| compound | symmetry | case | method | remark | result |
|---|---|---|---|---|---|
| GeC | Cm | - | GGA-PBEsol | doubtful | density of electronic states g(E) within roughly 0.2 eV on either side of the Fermi level 0.095 states/eV per atom |
| rhombohedral ruthenium hydride (RuH₃) | R-3c, rhombohedral | external pressure of 8 GPa | GGA-PBE | - | density of electronic states g(E) within roughly 0.2 eV on either side of the Fermi level 0.470 states/eV per atom; spin polarization near the Fermi level -3.11 %; maximum site-projected spin moment 0.137 Bohr magnetons |
| monoclinic Ti₂P₃I₃ | Pm, monoclinic | using the Hf₂P₃I₃ cell parameters | LDA | doubtful | density of electronic states g(E) within roughly 0.2 eV on either side of the Fermi level 0.352 states/eV per atom |
| AuSn4 | Ccce | +2.4% uniaxial strain along [001], other dimensions held | GGA-PBEsol | - | density of electronic states g(E) within roughly 0.2 eV on either side of the Fermi level 0.440 states/eV per atom |
| B2 PdBe | Pm-3m | - | GGA-PBE | - | density of electronic states g(E) within roughly 0.2 eV on either side of the Fermi level 0.422 states/eV per atom; ⟨v_F⟩ 5.981 10⁵ m/s |
| molybdenum rhenium sulfide (MoReS₄) | - | 2D sheet | LDA | - | density of electronic states g(E) within roughly 0.2 eV on either side of the Fermi level 0.483 states/eV per atom |
| hexagonal BN | P-6m2, hexagonal | - | GGA-PBE | - | density of electronic states g(E) within roughly 0.2 eV on either side of the Fermi level 0.219 states/eV per atom; ⟨v_F⟩ 8.685 10⁵ m/s |
| PdAu | R-3m | - | vdW-DF-cx | - | density of electronic states g(E) within roughly 0.2 eV on either side of the Fermi level 0.609 states/eV per atom; ⟨v_F⟩ 5.316 10⁵ m/s |
| tetragonal intermetallic FeRu | P4/mmm, tetragonal | uniaxially strained by +1% along [100] | GGA-PBE | doubtful | density of electronic states g(E) within roughly 0.2 eV on either side of the Fermi level 1.423 states/eV per atom; ⟨v_F⟩ 4.260 10⁵ m/s; energy relative to the unstrained structure 1.524 meV/atom; uniaxial stress (tension positive) 3.680 GPa |
| monoclinic W₃GeSi₅ | Cm, monoclinic | uniaxially strained by +3% along [010] | revTPSS | doubtful | density of electronic states g(E) within roughly 0.2 eV on either side of the Fermi level 0.097 states/eV per atom |
| tetragonal intermetallic BaMnPd₂ | P4/mmm, tetragonal | using the BaMnAu₂ cell parameters | GGA-PBE | - | density of electronic states g(E) within roughly 0.2 eV on either side of the Fermi level 0.490 states/eV per atom; ⟨v_F⟩ 4.508 10⁵ m/s; spin polarization near the Fermi level 11.11 %; maximum site-projected spin moment 3.984 Bohr magnetons |
| Ta3Nb3Si4 | Amm2 | -1.6% biaxial strain in the (001) plane | r²SCAN | - | density of electronic states g(E) within roughly 0.2 eV on either side of the Fermi level 0.581 states/eV per atom; energy relative to the unstrained structure 10.32 meV/atom; mean in-plane stress σ_∥ (positive = tensile) -6.674 GPa |
| orthorhombic intermetallic CoCuAl₂ | Cmme, orthorhombic | (001) plane strained biaxially by -1.5% | LDA (VWN) | - | density of electronic states g(E) within roughly 0.2 eV on either side of the Fermi level 0.108 states/eV per atom |
| tetragonal lanthanum indium tin silicide (La₄InSnSi₄) | P4/m, tetragonal | external pressure of 3 GPa | GGA-PBE | - | density of electronic states g(E) within roughly 0.2 eV on either side of the Fermi level 0.448 states/eV per atom |
| rhombohedral Zr₆CN₃ | R3, rhombohedral | uniaxially strained by +2.25% along [0001] | revPBE | - | density of electronic states g(E) within roughly 0.2 eV on either side of the Fermi level 0.631 states/eV per atom |
| rhombohedral intermetallic Hf₂Y | R-3m, rhombohedral | - | RPBE | - | density of electronic states g(E) within roughly 0.2 eV on either side of the Fermi level 1.183 states/eV per atom; ⟨v_F⟩ 2.972 10⁵ m/s |